{"compound": "bismuth platinum selenide (BiPt2Se3)", "space_group": "P-3m1", "method": "r²SCAN+rVV10", "hyperbolic window width [eV]": 0.00, "interband ε_2 averaged over 800–2500 nm": 35}
{"compound": "Ba-Ag-Zn compound BaAg4Zn2", "space_group": "I4/mmm", "method": "r2SCAN meta-GGA", "hyperbolic window width [eV]": 0.00, "interband ε_2 averaged over 800–2500 nm": 41}
{"compound": "Y-Mg-Zn compound YMg2Zn9", "space_group": "R-3m", "method": "r2SCAN meta-GGA", "hyperbolic window width [eV]": 0.00, "interband ε_2 averaged over 800–2500 nm": 49}
{"compound": "lithium calcium tantalum oxide (Li2Ca2Ta3O10)", "space_group": "I4/mmm", "method": "r2SCAN meta-GGA", "hyperbolic window width [eV]": 1.08, "interband ε_2 averaged over 800–2500 nm": 1.6}
{"compound": "Mg-Ti-Zn compound Mg4TiZn5", "space_group": "P4/mmm", "method": "r2SCAN meta-GGA", "hyperbolic window width [eV]": 0.00, "interband ε_2 averaged over 800–2500 nm": 65}
{"compound": "RhPd6Ag", "space_group": "P4/mmm", "method": "r2SCAN meta-GGA", "hyperbolic window width [eV]": 0.00, "interband ε_2 averaged over 800–2500 nm": 62}
{"compound": "Nb-Pd-Au compound NbPdAu", "space_group": "I4mm", "method": "r2SCAN meta-GGA", "hyperbolic window width [eV]": 0.00, "interband ε_2 averaged over 800–2500 nm": 53}
{"compound": "barium calcium palladium germanide (Ba2CaPd4Ge3)", "space_group": "P-4m2", "method": "r2SCAN meta-GGA", "hyperbolic window width [eV]": 0.00, "interband ε_2 averaged over 800–2500 nm": 32}